- isolated neutral Cu–Ta atom pair, lowest-lying state found, measured from the free-atom dissociation limit: scalar-relativistic Hartree-Fock (remark: not checked against measurements; lacks spin-orbit coupling, which matters here) two-body interaction energy at 1.6 Å separation 10.84 eV, two-body interaction energy at 1.8 Å separation 5.160 eV, two-body interaction energy at 2 Å separation 2.341 eV, two-body interaction energy at 2.2 Å separation 0.869 eV
- isolated neutral Ti–Pb atom pair, lowest-lying state found, measured from the free-atom dissociation limit: scalar-relativistic MP2 (remark: not checked against measurements) two-body interaction energy at 0.45 Å separation 3282.1 eV, two-body interaction energy at 0.5 Å separation 2393.3 eV, two-body interaction energy at 0.6 Å separation 1339.1 eV, two-body interaction energy at 0.7 Å separation 770.8 eV, two-body interaction energy at 0.8 Å separation 464.3 eV, two-body interaction energy at 0.9 Å separation 292.2 eV
- isolated neutral F–Re atom pair, lowest-lying state found, measured from the free-atom dissociation limit: scalar-relativistic PBE0 (remark: not checked against measurements; lacks spin-orbit coupling, which matters here) two-body interaction energy at 1.4 Å separation 2.969 eV, two-body interaction energy at 1.5 Å separation -0.783 eV, two-body interaction energy at 1.6 Å separation -2.833 eV
- isolated neutral Na–Au atom pair, lowest-lying state found, measured from the free-atom dissociation limit: scalar-relativistic PBE0 (remark: not checked against measurements) two-body interaction energy at 1.2 Å separation 44.15 eV, two-body interaction energy at 1.3 Å separation 28.45 eV, two-body interaction energy at 1.4 Å separation 18.13 eV, two-body interaction energy at 1.5 Å separation 11.36 eV, two-body interaction energy at 1.6 Å separation 6.858 eV, two-body interaction energy at 1.8 Å separation 1.746 eV
- isolated neutral Na–Ge atom pair, lowest-lying state found, measured from the free-atom dissociation limit: scalar-relativistic Hartree-Fock (remark: not checked against measurements) two-body interaction energy at 0.45 Å separation 962.4 eV, two-body interaction energy at 0.5 Å separation 709.6 eV, two-body interaction energy at 0.6 Å separation 416.8 eV, two-body interaction energy at 0.7 Å separation 255.8 eV, two-body interaction energy at 0.8 Å separation 152.9 eV, two-body interaction energy at 0.9 Å separation 92.40 eV
- isolated neutral Ca–Hf atom pair, lowest-lying state found, measured from the free-atom dissociation limit: scalar-relativistic MP2 (remark: not checked against measurements) two-body interaction energy at 0.45 Å separation 2627.6 eV, two-body interaction energy at 0.5 Å separation 1873.2 eV, two-body interaction energy at 0.6 Å separation 1024.1 eV, two-body interaction energy at 0.7 Å separation 598.5 eV, two-body interaction energy at 0.8 Å separation 358.0 eV, two-body interaction energy at 0.9 Å separation 219.2 eV
- isolated neutral Zr–Cs atom pair, lowest-lying state found, measured from the free-atom dissociation limit: scalar-relativistic LDA (remark: not checked against measurements) two-body interaction energy at 1.4 Å separation 60.59 eV, two-body interaction energy at 1.5 Å separation 41.32 eV, two-body interaction energy at 1.6 Å separation 28.19 eV, two-body interaction energy at 1.8 Å separation 12.51 eV, two-body interaction energy at 2 Å separation 4.963 eV, two-body interaction energy at 2.2 Å separation 1.463 eV
- isolated neutral He–Ru atom pair, lowest-lying state found, measured from the free-atom dissociation limit: scalar-relativistic PBE0 (remark: not checked against measurements) two-body interaction energy at 0.7 Å separation 67.42 eV, two-body interaction energy at 0.8 Å separation 40.77 eV, two-body interaction energy at 0.9 Å separation 25.01 eV, two-body interaction energy at 1 Å separation 15.31 eV, two-body interaction energy at 1.1 Å separation 9.334 eV, two-body interaction energy at 1.2 Å separation 5.696 eV
- isolated neutral Rb–Lu atom pair, lowest-lying state found, measured from the free-atom dissociation limit: scalar-relativistic Hartree-Fock (remark: not checked against measurements) two-body interaction energy at 0.35 Å separation 8957.7 eV, two-body interaction energy at 0.4 Å separation 6113.1 eV, two-body interaction energy at 0.45 Å separation 4311.4 eV, two-body interaction energy at 0.5 Å separation 3102.7 eV, two-body interaction energy at 0.6 Å separation 1625.8 eV, two-body interaction energy at 0.7 Å separation 912.0 eV
- isolated neutral Fe–Kr atom pair, lowest-lying state found, measured from the free-atom dissociation limit: scalar-relativistic ωB97M-V (remark: not checked against measurements) two-body interaction energy at 2 Å separation 2.354 eV, two-body interaction energy at 2.2 Å separation 1.309 eV, two-body interaction energy at 2.4 Å separation 0.831 eV, two-body interaction energy at 2.6 Å separation 0.546 eV, two-body interaction energy at 2.8 Å separation 0.344 eV, two-body interaction energy at 3 Å separation 0.203 eV
- an isolated pair of neutral Rb and Pb atoms, lowest electronic state found, relative to the separate atoms: scalar-relativistic LDA (remark: not checked against measurements) two-body interaction energy at 0.35 Å separation 10296.7 eV, two-body interaction energy at 0.4 Å separation 7108.3 eV, two-body interaction energy at 0.45 Å separation 4997.8 eV, two-body interaction energy at 0.5 Å separation 3566.4 eV, two-body interaction energy at 0.6 Å separation 1949.0 eV, two-body interaction energy at 0.7 Å separation 1147.6 eV
- an isolated pair of neutral Sb and Bi atoms, lowest electronic state found, relative to the separate atoms: scalar-relativistic CCSD(T) (remark: not checked against measurements; lacks spin-orbit coupling, which matters here) two-body interaction energy at 2 Å separation 3.027 eV, two-body interaction energy at 2.2 Å separation -0.771 eV, two-body interaction energy at 2.4 Å separation -2.230 eV